DFT results

Within PBEsol, wurtzite-structure AlN containing 4.17 at.% magnesium and 2.08 at.% vanadium relative to total cations (stress-free, one quasi-random Al45Mg2VN48 cell, uniform polarization reversal through the layered hexagonal structure) (remark: not checked against measurements) is found to have a ferroelectric switching barrier of 164.6 meV per formula unit, an energy difference between the reversed and initial states at fixed dopant positions of 0.8 meV per formula unit and a ½ΔP on switching, c-axis component of 132.3 μC/cm2.
Within RPBE on r2SCAN geometries, one impact of a neutral 35 eV Ar atom on clean Si(100) surface with the p(2×2) buckled-dimer reconstruction (incident along the normal, on a line that passes 1.79 Å from Si at the top and 0.84 Å from Si 1.4 Å below the top, slab at 0 K, at the moment of the greatest force on the projectile) (remark: not checked against measurements; one trajectory, not a mean) is found to have a potential energy change ΔE_pot from the resting slab and far-off projectile of 12.15 eV.
F_O–H_i in anatase TiO2 in I4_1/amd (charge +2, C1 but nearly Cs symmetry, local vibrational mode: the highest of 2, mainly a stretch of O-H) was studied in RPBE at r2SCAN's lattice (remark: the defect's name may not fit its relaxed structure), where its vibrational frequency in the harmonic approximation equals 3503 1/cm.
The ligand transfer F* + SiHCl(CH3)2 → Cl* + SiHF(CH3)2, which hands Cl to a top Hf atom (originally bonded to 5 F and 3 O) on surface-fluorinated monoclinic HfO2(-111) (F coverage: 18.3 atoms/nm²) (1.31 nm² cell) was studied in r2SCAN+rVV10 (remark: not checked against measurements; the starting site has a lower form; the surface is metastable, as it has a lower form), where its E_ads of the reactant prior to reaction (more negative = stronger binding) equals -0.66 eV and its energy change from the separated reactants to the products as adsorbed, desorption not included equals 0.49 eV.
A surface Al atom (bonded to 6 Ru and 3 Al, and to N of the adsorbate; level with the adsorbate-free surface's top heavy atom) beside adsorbed atomic N on bare RuAl(110) surface (coverage 1.00 per nm²) was studied in r2SCAN ΔSCF on r2SCAN+rVV10 geometries (remark: its lab check passed, but had no case like this), where its XPS chemical shift of Al 2p3/2 from the substrate component equals 0.59 eV, its initial-state part of BE(Al 2p3/2) − BE(substrate Al 2p3/2) equals 0.70 eV and its ΔBE_final(Al 2p3/2) vs. substrate peak equals -0.11 eV.
Within r2SCAN+rVV10, a single C adatom on bare TiN(111), ending in Ti (remark: not checked against measurements; the program warned about an electronic state; the slab's magnetism may be an artefact) is found to have an energy change on adsorbing an isolated atom on the surface (negative if bound) of -7.736 eV.
Within transition-state theory with Eckart tunneling on r2SCAN-D4//ωB97X-D3(BJ), the gas-phase ligand exchange Ru(C2H5)Cp(CO)2 + BH3 → RuHCp(CO)2 + BH2CH2CH3 (remark: not checked against measurements; part of the path wasn't followed, so the barrier may be higher) is found to have a log10(k∞/cm³ molecule⁻¹ s⁻¹) at 100 °C of -24.5, a log10(k∞/cm³ molecule⁻¹ s⁻¹) at 200 °C of -22.2, a log10(k∞/cm³ molecule⁻¹ s⁻¹) at 300 °C of -20.7 and a log10(k∞/cm³ molecule⁻¹ s⁻¹) at 400 °C of -19.6.
Within PBEsol + Boltzmann transport with a constant mean free path, SrNiIn4 in Cmcm (r2SCAN structure, axes a < c < b) (remark: not checked against measurements) is found to have a three-axis average of the transverse orbital MR at a field-mean free path product of 100 T nm of 4.0 %, a three-axis average of the transverse orbital MR at a field-mean free path product of 1000 T nm of 73 %, a longitudinal orbital MR (three-axis average, field × mean free path = 100 T nm) of 1.8 % and a longitudinal orbital MR (three-axis average, field × mean free path = 1000 T nm) of 23 %.
Within r²SCAN, an In atom (neighbours O at 2.02, 2.06, 2.07 and 2.09 Å; nearest metal In at 3.19 Å; 2.45 Å from the defect) at an O vacancy (charge +1; the missing O was bonded to 2 In and 2 Ga; nearest metals Ga at 1.8 Å, Ga at 2.1 Å, In at 2.2 Å, In at 2.5 Å and Zn at 3.3 Å) in amorphous In-Ga-Zn oxide (In:Ga:Zn = 2:3:1) (remark: not checked against measurements; a learned potential made the glass; this method's Ga and In couplings were 30 to 70% too small in two measured radicals; the isotropic part lacks core polarization; this form is never the stable one in HSE06) is found to have a ¹¹⁵In Fermi contact hyperfine coupling of 193 MHz, a weakest principal hyperfine coupling to the indium-115 nucleus of 182 MHz, an intermediate-magnitude principal value of the ¹¹⁵In hyperfine tensor of 184 MHz and a largest-magnitude eigenvalue of the In-115 hyperfine matrix of 213 MHz.
Within RPBE on r2SCAN+rVV10 geometries, one Re atom on free-standing monolayer 1H-MoS2 with a vacancy of one Mo and three of its S neighbours (cut from the upper face) (remark: the same calculation in r2SCAN+rVV10 missed its lab check; a second code binds it more weakly) is found to have a binding strength at the deepest site, measured from the isolated atom (positive if bound) of 7.51 eV.
Within harmonic transition-state theory on r2SCAN+rVV10//rev-vdW-DF2, the reaction cyclo[CH2CH2CH2CH2CH2CH2]* → cyclo[CH2CH2CH2CH2CH2CH]* + H* on Mo/N-terminated β-Mo2N(001) (remark: the same calculation in rev-vdW-DF2 missed its lab check on barriers) is found to have a 200 °C forward rate constant, log10(k/s⁻¹) of 5.6, a 300 °C forward rate constant, log10(k/s⁻¹) of 6.7, a 400 °C forward rate constant, log10(k/s⁻¹) of 7.5, a base-10 logarithm of the per-site reverse rate constant in s⁻¹ at 300 °C and unit coverages of 4.8 and a log10 of the reactive sticking coefficient at 300 °C of -1.6.
The reaction Ru(C6H6)(chd·H)* + H2 → Ru(chd·H)(H2)* + C6H6 (with further changes of bonds) on methylated amorphous SiO2 (a model of SiOCH), with 2.8 Si-CH3 and 1.4 OH per nm², carrying the product of O-H* + Ru(C6H6)(chd) → O-Ru(C6H6)(chd·H)* (1.45 nm² cell) was studied in rev-vdW-DF2//r2SCAN+rVV10 (remark: not checked against measurements; one patch of a glass that a learned potential made; other bonds change too; the slab may have a lower form), where its energy change of reaction from isolated reactants to adsorbed products equals 0.66 eV, its reaction energy to the fully separated products, referenced to the separated reactants equals 1.12 eV and its by-product desorption energy equals 0.46 eV.